HSE06 run on Ca2KRbSb2 in P4mm, No. 99, neutral Rb-on-K antisite, 24-atom cell, from the pure elements (remark: doubtful: it includes the strain energy of another functional's geometry) finished: defect formation enthalpy ΔH_f = 0.0 eV